Computed values

1. Mg2V4O9 (space group C2/c): r2SCAN bulk modulus B0 200 GPa
2. fcc thorium: r2SCAN bulk modulus B0 56 GPa; vs expt.: bulk modulus = 54 GPa (fcc)